Calculations on interstitial H adjacent to interstitial H in sapphire (Al2O3) (charge -1, spin 1/2, about C1 symmetry, nucleus: H with 2 Al at 1.91 to 1.94 Å and 6 O at 2.01 to 2.05 Å, part of the defect and with the most spin) with HSE06 (remark: this charge is never the stable one) yield an isotropic hyperfine constant a of the ¹H nucleus of 1413 MHz, a T(¹H) (A∥ = A_iso + 2T) of 8.31 MHz, a Voronoi atomic spin population ρ of 0.656 electrons, an atomic s spin population ρs (PAW sphere) of 0.367 electrons and a local p-channel spin population (PAW-sphere projection) of 0.001 electrons.
With r2SCAN + Boltzmann transport with electron-phonon scattering, we obtain for SrTl (Pm-3m) (remark: this method missed its lab check on Hall coefficients for a constant mean free path; the phonons aren't converged) a weak-field ordinary Hall coefficient at 295 K of 1.24 ×10⁻¹⁰ m³/C and a 295 K carrier Hall mobility (phonon scattering only) of 3.7 cm²/(V s).
Calculations on anion dissociation (CrO2(OH)⁻ → CrO(OH) + O⁻, gas phase) with ωB97M-V//ωB97X-D3(BJ) (remark: not checked against measurements; unsure, as CCSD(T) disagrees; the double hybrid and the other functionals disagree) yield an E_diss at 0 K of 5.69 eV.
With r2SCAN+rVV10, we obtain for (111)-oriented polar orthorhombic Hf0.5Zr0.5O2 (space group Pca2_1) between short-circuited (0001)-oriented ruthenium electrodes (6 cation planes thick, ordered alloy, hcp Ru strained to fit the film, abrupt single-domain model, polarization counted from cubic fluorite, with 1/2 O added and 1/2 H added for each outermost cation at its top interface, polarized toward the top interface, at the interface that the polarization points toward) (remark: not checked against measurements; the film became distorted at an interface; the film reconstructed here) a maximum height of the film's O atoms above its outermost cation plane of 1.24 angstrom.
Calculations on the gas-phase dissociative ionization e⁻ + WClBr3 → WClBr2 + Br⁺ + 2 e⁻ with CCSD(T)//ωB97X-D3(BJ) (remark: not checked against measurements) yield a thermochemical onset at 0 K of 14.85 eV.
Calculations on CF3C2H4SH adsorbed on NH2/NH-terminated amorphous Si3N4 (4.3 NH2/nm², 4.3 NH/nm²) (surface cell area 1.16 nm², p = 10 Pa) with transition-state theory on optB88-vdW//r2SCAN+rVV10 (remark: not checked against measurements; one patch of a glass that a learned potential made; the slab has a lower form) yield a log₁₀ of the equilibrium fractional surface coverage of the undissociated molecule at 250 °C, reactions excluded of -5.8.
Calculations on the [Pb(NO3)(H2O)4]⁺ cation in water (roughly square pyramidal, singlet, ligand bound by 1 O; ligand, in any protonation state: nitrate) with ωB97M-V/SMD//B3LYP-D4 with no outer waters yield a Pb–O(ligand) Wiberg bond index of 0.22, a lowest Pb–OH2 Wiberg bond index of 0.21 and a max. WBI(Pb–OH2) of 0.22.
Calculations on B on Si's site next to a vacancy of Si in diamond cubic Si (Fd-3m) (charge 0, spin 1/2, about Cs symmetry, nucleus: Si with 3 Si at 2.37 to 2.47 Å, 3.7 Å from the atom with the most spin, mean of 2 alike) with PBEsol on HSE06 geometries yield a Voronoi atomic spin population ρ of 0.043 electrons.
Calculations on an unsupported 8-cation-layer (101) slab cleaved from ferroelectric o-ZrO2 (Pca21) (polarization along c, 2 OH⁻ adsorbed on the positive surface and 2 H⁺ on the negative surface per 37 Å² cell) with r2SCAN+rVV10 (remark: not checked against measurements; it may have no barrier to the lower form; only metastable) yield an interlayer relaxation between cation layers 7 and 8 relative to the bulk (numbered from the positive polar surface) of -6.7 %.
With PBEsol + a Boltzmann size-effect model, we obtain for CuAuSn (I4/mmm) (orientation-averaged, single crystal, diffuse surface scattering (p = 0)) (remark: not checked against measurements; its bulk resistivity comes from a calculation that missed its lab check) a resistivity of a 5 nm wide square wire at 295 K of 34.1 uOhm cm, a resistivity of a 10 nm wide square wire at 295 K of 22.2 uOhm cm, a resistivity of a 20 nm wide square wire at 295 K of 16.3 uOhm cm and a resistivity of a 50 nm wide square wire at 295 K of 12.8 uOhm cm.
With r2SCAN on HSE06 geometries, we obtain for Co replacing In in bixbyite In2O3 (charge +1, spin 1/2, on the In site with 6 O at a mean 2.18 Å, about S6 symmetry, nucleus: O with 1 Co at 1.94 Å and 3 In at 2.22 to 2.27 Å, 1.94 Å from the atom with the most spin, mean of 6 alike) (remark: in a test radical the isotropic part was over 25% off the all-electron value) an isotropic part of the ¹⁷O hyperfine tensor of -0.76 MHz and a ¹⁷O anisotropic hfi parameter (A∥ − a)/2 of 6.42 MHz.
Calculations on the reaction [C4H4N]* + MoCl5 → Cl* + [C4H4N]MoCl4* at a full inhibitor layer of pyrrole (bound by pyrrole → C4H4N* + ½ H2; 4.6 per nm²) on bare Mo(110) (1.54 nm² cell, gas at 10 Pa) with transition-state theory on optB88-vdW//r2SCAN+rVV10 (remark: not checked against measurements; an unconfirmed saddle; each molecule is taken to wait as the bound ion; the adsorbed precursor is ionized, so this holds only at about one per cell; with estimated vibrations) yield a base-10 logarithm of the unimolecular rate constant from the adsorbed state in s⁻¹ at 400 °C of 0.4.
With ωB97M-V/SMD//B3LYP-D4, we obtain for HF/AcOH-induced Si–O scission in SiF3-OSiH3 (a cluster mimicking SiO2) in aqueous medium (3 additional explicit water molecules, 1 M preassociated etchant, associative pathway) (remark: this method missed its lab check) an electronic part (gas phase) of the Gibbs activation barrier at 25 °C of 1.7 kJ/mol, a ΔΔG‡_solv (continuum model, 25 °C) of 34.0 kJ/mol, a ΔZPE‡ at 25 °C of -5.7 kJ/mol, a thermal enthalpy term in the activation free energy at 25 °C of 0.2 kJ/mol and an entropy correction (-TΔS) to the Gibbs activation energy at 25 °C of -2.2 kJ/mol.
Calculations on the reaction RuCl4* + Si(CH3)3* → RuCl3* + SiCl(CH3)3* on Ru(0001) with r2SCAN+rVV10//rev-vdW-DF2 (remark: the same calculation in rev-vdW-DF2 missed its lab check; close to its periodic image, so may depend on the cell's size; the barrier may be too low, as DFT didn't follow the whole path; only an estimate, as no saddle converged) yield an ETS − EIS, with the reactants adsorbed separately as the initial state of 2.89 eV.
With r2SCAN, we obtain for an O atom (bonded to 2 In, 1 Ga and 1 Zn at 1.97 to 2.54 Å) in amorphous InGaZnO4 (a-InGaZnO4) (defect-free, melt-quenched sample 5) (remark: such values missed their lab check; a learned potential made the glass) a nuclear quadrupole coupling constant C_Q of ¹⁷O of 1.72 MHz and an EFG asymmetry parameter η of 0.84.
Calculations on the water-solvated [AlF2(OH)(H2O)3] complex (singlet state, octahedral geometry) with B3LYP-D4/C-PCM with no outer waters yield a harmonic frequency of the highest-energy normal mode of 3846 cm⁻¹.